DFT results

| formula | symmetry | case | method | remark | result |
|---|---|---|---|---|---|
| YLu$_{2}$Sc$_{3}$Pd$_{6}$ | Immm | uniaxial strain ε = +1% along [001] | PBEsol | - | density of states within about 0.4 eV of the Fermi energy 0.662 states/eV per atom; strain energy per atom 0.629 meV/atom; uniaxial stress σ (positive in tension) 1.063 GPa |
| TiNbW₂Al₁₂ | Pmmm | under uniaxial strain of +1.5% in the [100] direction | r2SCAN | - | density of states within about 0.4 eV of the Fermi energy 0.311 states/eV per atom; strain energy per atom 1.940 meV/atom; uniaxial stress σ (positive in tension) 2.648 GPa |
| ThCr2Si2-type LaCo$_{2}$Si$_{2}$ | - | - | MS0 | - | density of states within about 0.4 eV of the Fermi energy 0.483 states/eV per atom |
| Ir$_{2}$Bi$_{5}$O$_{12}$ | C2/m | [001]–[010] shear strain: +1.5% | PBEsol | - | density of states within about 0.4 eV of the Fermi energy 0.313 states/eV per atom; strain energy per atom 0.430 meV/atom; τ 0.637 GPa |
| Cd$_{4}$Sn$_{2}$S$_{3}$Te$_{3}$ | P3m1 | in the Pb$_{4}$Sn$_{2}$S$_{3}$Te$_{3}$ lattice | PBEsol | - | density of states within about 0.4 eV of the Fermi energy 0.119 states/eV per atom |
| LuSe$_{2}$ | Pmmn | uniaxial strain ε = +1.5% along [100] | BEEF-vdW | doubtful: the cells may differ in a second way, such as a distortion that only some of them made, so their differences needn't come from the stated change | density of states within about 0.4 eV of the Fermi energy 0.077 states/eV per atom |
| ZrRhGa | Pnma | - | HISS | - | density of states within about 0.4 eV of the Fermi energy 0.283 states/eV per atom; ΔE relative to P-62m 33.78 meV/atom |
| Ta2SnS6 | C2/m | - | r²SCAN+D3(BJ) | - | density of states within about 0.4 eV of the Fermi energy 0.278 states/eV per atom |
| HfTaO$_{4}$ | P4/nmm | - | PBEsol | - | density of states within about 0.4 eV of the Fermi energy 0.657 states/eV per atom |
| Nb8Co4SnSb3 | Cm | -2.4% biaxial strain in the (100) plane | PBEsol | - | density of states within about 0.4 eV of the Fermi energy 0.901 states/eV per atom; strain energy per atom 11.22 meV/atom; average in-plane normal stress (+ tensile, − compressive) -4.303 GPa |
| TiNbSe$_{4}$ | C2/m | - | PBEsol | doubtful: the average over energy may be far from the value at the Fermi level itself, and can even change the other way | density of states within about 0.4 eV of the Fermi energy 0.476 states/eV per atom |
| Ta$_{2}$VSnSe$_{8}$ | P3m1 | - | BEEF-vdW | - | density of states within about 0.4 eV of the Fermi energy 0.485 states/eV per atom; spin polarization around the Fermi energy 33.53 %; maximum spin magnetic moment on a single atom 1.308 Bohr magnetons |
| Ru$_{5}$Ni$_{2}$Si$_{4}$ | P3m1 | in the Ru$_{5}$Ni$_{2}$Ge$_{4}$ lattice | r2SCAN | - | density of states within about 0.4 eV of the Fermi energy 0.566 states/eV per atom; spin polarization around the Fermi energy -6.69 %; maximum spin magnetic moment on a single atom 1.029 Bohr magnetons |
| PtNi$_{4}$ | I4/mmm | spin-polarized, FM | r2SCAN | - | density of states within about 0.4 eV of the Fermi energy 1.189 states/eV per atom; spin polarization around the Fermi energy -71.27 %; maximum spin magnetic moment on a single atom 0.824 Bohr magnetons |
| In4CSeS | Imma | - | PBEsol | - | density of states within about 0.4 eV of the Fermi energy 0.296 states/eV per atom |
| V$_{3}$Fe$_{2}$Co$_{3}$ | Pm | - | PBEsol | doubtful | density of states within about 0.4 eV of the Fermi energy 1.327 states/eV per atom; maximum spin magnetic moment on a single atom 1.653 Bohr magnetons |